Calculations on MgNi₄₇Cu₁₆ in I4/mmm with DFT-r2SCAN yield a density of 9.16 g/cm³, an energy above competing phases of 62 meV/atom, a cohesive energy of 4.36 eV/atom and a states at Fermi level of 0.80 per eV per atom.
Calculations on potassium hexacyanoplatinate(IV) (K₂Pt(CN)₆) in P3̄1m with DFT-HSE06 yield a theoretical band gap of 7.32 eV.